Calculated properties

non-crystalline Ga-Zn oxide of metal composition Ga:Zn = 1:2, O atom (bonded to 2 Ga and 2 Zn; 2.60 Å from the defect) at an O vacancy holding one H (charge -1; as H on metal; the missing O was bonded to 2 Ga and 1 Zn; nearest metals Zn at 1.8 Å, Ga at 1.9 Å, Ga at 2.1 Å, Zn at 2.7 Å and Ga at 3.4 Å) by HSE06 on r2SCAN geometries (remark: such values missed their lab check; a learned potential made the glass; metals trap two of the electrons, and in HSE06 such forms are almost never as stable as charge +1) → ¹⁷O quadrupolar coupling constant C_Q 2.88 MHz
amorphous ZrO₂ film on amorphous Al₂O₃, Zr atom (bonded to 5 O at 2.03 to 2.14 Å; 2.1 Å from the defect's centre; 0.9 Å into the amorphous ZrO2 from the interface) at an O vacancy (charge 0; 1.9 Å into the amorphous ZrO2 from the interface) in a stack by PBEsol ΔSCF on HSE06 geometries (remark: atoms' shifts narrowly missed their lab check; one small model of the interface) → Zr 3d BE shift (reference: mean peak position inside the amorphous ZrO₂, defect absent) -0.90 eV, Zr 3d initial-state shift with respect to the average binding energy in the interior of the amorphous ZrO₂ without the defect -0.47 eV, core-hole screening part of the zirconium 3d XPS peak shift from the mean position inside the defect-free amorphous ZrO₂ layer -0.43 eV
HF attack on a Ge(OH)₃-OGe(OH)₃ cluster representing GeO₂ with Ge–O bond rupture in aqueous medium, etchant 1 mol dm⁻³, 1 additional explicit solvent water, associative mechanism by PBE0-D3(BJ)/SMD//B3LYP-D4 (remark: this method missed its lab check) → ΔG‡(25 °C, largest rise from reactants or any earlier minimum) 37.5 kJ/mol, log10(k_Eyring/s⁻¹) per bond at 25 °C with 1 mol/L etchant 6.2
m-HfO₂, S–Ba defect pair (S_O–Ba_Hf), charge +1, spin 1/2, on the O site with 3 Hf at a mean 2.08 Å, about C1 symmetry, nucleus: O with 4 Hf at 2.12 to 2.29 Å and 1 O at 2.44 Å, 2.78 Å from the atom with the most spin by DD-PBE0 on HSE06 geometries (remark: this charge is never the stable one) → Fermi contact hyperfine coupling a_iso of ¹⁷O -3.94 MHz, ¹⁷O anisotropic HFCC A_aniso (A∥ = A_iso + 2A_aniso) -2.20 MHz, ¹⁷O nuclear quadrupole coupling e²Qq/h -1.23 MHz, ∫(ρ↑ − ρ↓) dV over the atom's Voronoi cell 0.013 electrons
aqueous conversion of [Ga(C6H19N4)(OH)(H2O)2]³⁺ (octahedral, singlet, ligand bound by 3 amine N, protonated at amine N) to [Ga(C6H18N4)(H2O)2]³⁺ (octahedral, singlet, ligand bound by 4 amine N), balanced by liquid water; ligand, in any protonation state: triethylenetetramine by ωB97M-V/SMD//B3LYP-D4 with 12 explicit outer waters and a learned potential's vibrations (remark: not checked against measurements; unsure by about 10 kJ/mol) → standard Gibbs free energy change at 25 °C 9.0 kJ/mol
thermal ALD, NiCp(NO)/O₂/CH₃OH, Ni on Ni(111), doses: 10 Pa for 2 s then 100 Pa for 10 s then 100 Pa for 10 s, with 5 s purges by a mean-field microkinetic model on rev-vdW-DF2 (worse than guessing on published processes) (remark: this model missed its lab check; may miss an oxide, with no Hubbard U; the model has no sink for the precursor's carbon, so any that stays limits growth; saturation is unsure, as dense layers rebuild the surface; the precursor may go on decomposing, so the real window may end far lower; the film may be impure) → ALD window start temperature (temperature scan 50 to 400 °C) 250 °C
zinc blende SiC, substitutional Pt on the Si site, 3C polytype, charge -1, spin 3/2, about Td symmetry, nucleus: Si with 4 C at 1.85 to 1.90 Å, 3.1 Å from the atom with the most spin, mean of 12 alike by r2SCAN on HSE06 geometries → ∫(ρ↑ − ρ↓) dV over the atom's Voronoi cell 0.029 electrons
Ti₅Si₃ in P6₃/mcm, Zr diffusion by exchange with a vacancy, Ti-site species + V_Ti pair, chemical-potential range cut off by elemental precipitation or spontaneous vacancies, stability against other compounds not imposed by RPBE on r2SCAN geometries (remark: the same calculation in r2SCAN missed its lab check; a structure wasn't relaxed in its final electronic state; diffusion in real samples may be far faster) → activation energy for diffusion including vacancy formation in the titanium-rich limit 5.40 eV, activation energy for diffusion including vacancy formation in the silicon-rich limit 4.20 eV